Calculated properties

As measured, BiFeO3 (perovskite) has a saturation moment per atom of 0.01 μB (in a saturating field, 5 K, weak ferromagnetism of canted antiferromagnet, epitaxial film, SQUID magnetometry). r²SCAN predicts that BiFeO3 (R3m) has a total magnetic moment per atom of 0.90 μ_B/atom.